* indium gallium zinc oxide (InGaZnO$_{4}$) (P2/m, #10), F$_{\mathrm{i}}$–F$_{\mathrm{i}}$, no cation disorder, net spin moment 1 μB in charge state -1 and 0 μB in charge state -2, charge state -2 being a metastable configuration: HISS (remark: one charge is never the lowest (negative U); such values missed their lab check) vertical emission energy if radiative (electron capture at charge -1) 0.20 eV, vertical photoionization energy (electron release from charge -2) 3.02 eV, vertical emission energy if radiative (hole capture at charge -2) 1.03 eV, vertical photoionization energy (hole release from charge -1) 3.84 eV
* rock-salt magnesia, point defect Rh$_{\mathrm{Mg}}$, net magnetization 1 μB (q = +2), 0 μB (q = +1): r²SCAN (remark: such energies were too low in their lab check) vertical emission energy if radiative (electron capture at charge +2) 4.56 eV, vertical photoionization energy (hole release from charge +2) 1.13 eV
* monoclinic zirconium oxide, vanadium substitutional on Zr, net magnetization 1 μB (q = 0), 2 μB (q = -1): r²SCAN (remark: the host also self-traps holes; such energies were too low in their lab check) vertical emission energy if radiative (hole capture at charge -1) 1.17 eV, vertical photoionization energy (hole release from charge 0) 3.16 eV
* 4H-carborundum, pair made of a Ga substitutional on Si and a vanadium substitutional on Si, Si_h–Si_k site pair, M(q = 0) = 0 μ_B, M(q = -1) = 1 μ_B: DD-r2SCAN (remark: such values missed their lab check) vertical emission energy if radiative (electron capture at charge 0) 1.46 eV, vertical photoionization energy (electron release from charge -1) 2.18 eV, vertical emission energy if radiative (hole capture at charge -1) 1.33 eV, vertical photoionization energy (hole release from charge 0) 2.05 eV
* rutile titania, point defect Cr$_{\mathrm{Ti}}$, net magnetization 0 μB (q = +2), 1 μB (q = +1): r²SCAN (remark: a lower electronic state was found; depends on the cell's size; such energies were too low in their lab check) vertical emission energy if radiative (electron capture at charge +2) 0.99 eV
* sapphire (aluminium oxide), point defect As$_{\mathrm{O}}$, net magnetization 1 μB (q = +4), 0 μB (q = +3): HISS (remark: it has rearranged away from the named sites; an unsure charge correction; such values missed their lab check) vertical emission energy if radiative (electron capture at charge +4) 4.07 eV, vertical photoionization energy (electron release from charge +3) 7.52 eV, vertical emission energy if radiative (hole capture at charge +3) 1.93 eV, vertical photoionization energy (hole release from charge +4) 5.38 eV
* beta-trisilicon tetranitride, point defect Tc$_{\mathrm{Si}}$, μ$_{tot}$(q = -2) = 1 μB, μ$_{tot}$(q = -3) = 0 μB, q = -2 in a metastable atomic configuration: r²SCAN (remark: one charge is never the lowest (negative U); such energies were too low in their lab check) vertical emission energy if radiative (electron capture at charge -2) 1.34 eV, vertical photoionization energy (electron release from charge -3) 2.85 eV, vertical emission energy if radiative (hole capture at charge -3) 2.14 eV, vertical photoionization energy (hole release from charge -2) 3.65 eV
* cubic gallium(III) phosphide, point defect Nb$_{\mathrm{Ga}}$, net magnetization 2 μB (q = 0), 1 μB (q = -1): DD-r2SCAN (remark: the spin is unsure; such values missed their lab check) vertical emission energy if radiative (electron capture at charge 0) 0.07 eV, vertical photoionization energy (electron release from charge -1) 0.23 eV, vertical emission energy if radiative (hole capture at charge -1) 2.12 eV, vertical photoionization energy (hole release from charge 0) 2.29 eV
* monoclinic hafnium dioxide, N$_{\mathrm{O}}$–Ta$_{\mathrm{Hf}}$, O site, CN = 3 (Hf), d$_{avg}$ = 2.08 Å, M = 1 μB (q = +3), 0 μB (q = +2), metastable at q = +2: HISS (remark: one charge is never the lowest (negative U); the pair isn't bound at some charges; the host also self-traps holes; such values missed their lab check) vertical emission energy if radiative (hole capture at charge +2) 0.97 eV, vertical photoionization energy (hole release from charge +3) 3.76 eV
* rutile SnO2 (P42/mnm), N on O's site, net spin 2 μB at charge +1 and 1 μB at charge 0: r²SCAN (remark: one charge is never the lowest (negative U); one charge would lose its carrier to a band; such energies were too low in their lab check) vertical emission energy if radiative (electron capture at charge +1) 1.41 eV, vertical photoionization energy (hole release from charge +1) 0.36 eV
* β-Ga2O3 (C2/m), vanadium (V, which isn't a vacancy) on Ga's site, on the Ga site with 4 O neighbours at a mean 1.84 Å, net spin 0 μB at charge +2 and 1 μB at charge +1, in a metastable form at charge +1: HISS (remark: the host also self-traps holes; such values missed their lab check) vertical emission energy if radiative (hole capture at charge +1) 0.70 eV, vertical photoionization energy (hole release from charge +2) 3.59 eV
* ordered Hf$_{0.5}$Zr$_{0.5}$O$_{2}$ (Pc, #7), W$_{\mathrm{Hf}}$–H$_{\mathrm{i}}$, μ$_{tot}$(q = -1) = 2 μB, μ$_{tot}$(q = -2) = 1 μB, q = -2 in a metastable atomic configuration: HSE06 (remark: the host also self-traps holes; such energies were too low in their lab check) vertical emission energy if radiative (hole capture at charge -2) 3.50 eV
* tetragonal strontium titanium oxide, point defect Cd$_{\mathrm{Ti}}$, net magnetization 1 μB (q = -1), 0 μB (q = -2): HISS (remark: one charge is never the lowest (negative U); depends on the cell's size; may include a distortion of the host itself; such values missed their lab check) vertical emission energy if radiative (electron capture at charge -1) 1.52 eV, vertical photoionization energy (hole release from charge -1) 2.54 eV
* wurtzite zinc(II) oxide (P6$_{3}$mc, #186), point defect Cu$_{\mathrm{Zn}}$, net magnetization 2 μB (q = +1), 1 μB (q = 0): r²SCAN (remark: such energies were too low in their lab check) vertical emission energy if radiative (electron capture at charge +1) 0.79 eV, vertical photoionization energy (hole release from charge +1) 0.47 eV
* cubic diamond (carbon), C$_{\mathrm{i}}$–H$_{\mathrm{i}}$, net magnetization 0 μB (q = +1), 1 μB (q = 0): r²SCAN (remark: such energies were too low in their lab check) vertical emission energy if radiative (electron capture at charge +1) 3.66 eV, vertical photoionization energy (electron release from charge 0) 3.88 eV, vertical emission energy if radiative (hole capture at charge 0) 0.48 eV, vertical photoionization energy (hole release from charge +1) 0.70 eV
* quartz (silicon dioxide) (P3$_{2}$21, #154), P$_{\mathrm{Si}}$–Sn$_{\mathrm{Si}}$, μ$_{tot}$(q = 0) = 1 μB, μ$_{tot}$(q = -1) = 0 μB, q = 0 in a metastable atomic configuration: HISS (remark: such values missed their lab check) vertical emission energy if radiative (electron capture at charge 0) 1.17 eV, vertical photoionization energy (electron release from charge -1) 4.89 eV, vertical emission energy if radiative (hole capture at charge -1) 4.09 eV, vertical photoionization energy (hole release from charge 0) 7.80 eV
* hexagonal gallium(III) nitride, P$_{\mathrm{N}}$–v$_{\mathrm{N}}$, net magnetization 0 μB (q = +3), 1 μB (q = +2): r²SCAN (remark: one charge is never the lowest (negative U); one charge would lose its carrier to a band; such energies were too low in their lab check) vertical emission energy if radiative (electron capture at charge +3) 1.60 eV, vertical photoionization energy (hole release from charge +3) 0.76 eV
* sphalerite-type cadmium(II) telluride, point defect Cu$_{\mathrm{Cd}}$, net magnetization 1 μB (q = 0), 0 μB (q = -1): r²SCAN (remark: such energies were too low in their lab check) vertical emission energy if radiative (electron capture at charge 0) 0.86 eV, vertical photoionization energy (electron release from charge -1) 1.02 eV, vertical emission energy if radiative (hole capture at charge -1) 0.15 eV, vertical photoionization energy (hole release from charge 0) 0.31 eV
* diamond cubic elemental silicon, Zn$_{\mathrm{Si}}$–Zn$_{\mathrm{Si}}$, net magnetization 2 μB (q = 0), 1 μB (q = -1): DD-r2SCAN (remark: the spin is unsure; such values missed their lab check) vertical emission energy if radiative (electron capture at charge 0) 0.81 eV, vertical photoionization energy (electron release from charge -1) 0.90 eV, vertical emission energy if radiative (hole capture at charge -1) 0.25 eV, vertical photoionization energy (hole release from charge 0) 0.34 eV
* BN (F-43m), interstitial H, net spin 1 μB at charge 0 and 0 μB at charge -1, in a metastable form at charge 0: HSE06 (remark: such energies were too low in their lab check) vertical emission energy if radiative (electron capture at charge 0) 0.89 eV, vertical photoionization energy (electron release from charge -1) 3.82 eV, vertical emission energy if radiative (hole capture at charge -1) 1.97 eV, vertical photoionization energy (hole release from charge 0) 4.89 eV
* hafnium orthosilicate (HfSiO$_{4}$) (I4$_{1}$/amd, #141), point defect Si$_{\mathrm{Hf}}$, net magnetization 2 μB (q = +2), 1 μB (q = +1): HSE06 (remark: the same atoms are lower as another defect; such energies were too low in their lab check) vertical emission energy if radiative (electron capture at charge +2) 5.74 eV, vertical photoionization energy (hole release from charge +2) 1.50 eV
* bixbyite In2O3 (Ia-3), Zn on In's site next to interstitial H, on the In site with 6 O neighbours at a mean 2.19 Å, net spin 1 μB at charge +1 and 0 μB at charge 0, in a metastable form at charge 0: HISS (remark: such values missed their lab check) vertical emission energy if radiative (electron capture at charge +1) 1.16 eV